Computed values

interstitial oxygen in amorphous InGaZnO4, peroxide-type site, coordination in charge state 0: O_a (Ga 1.91 Å, In 2.13 Å), O_b (In 2.19 Å, In 2.33 Å)
functional: HSE06
remark: a learned potential made the glass; not checked against measurements, and a related check on crystals missed; the RPA puts such levels lower in energy; one site in one model; includes a lasting rearrangement of the glass
transition level below conduction band (0/-2): 1.00 eV